Within PBEsol ΔSCF on r2SCAN+rVV10 geometries, a surface Hf atom (bonded to 3 O and 4 F, and to O of the adsorbate; 2.1 Å below the adsorbate-free surface's top heavy atom) beside intact adsorbed MoO2Cl2 on fluorinated monoclinic HfO2(-111) surface (18.3 F/nm²) (adsorbed at a surface density of 0.76 × 10¹⁴ per cm²) (remark: its lab check passed, but had no case like this; the surface is metastable, as it has a lower form; its calibration, in a metal, may not carry over; a bond of the surface opens; less sure for a transition metal in a compound) is found to have a core-level Hf 4f7/2 binding energy (from the vacuum level of the adsorbate-free surface, calibrated to one measured line) of 24.16 eV.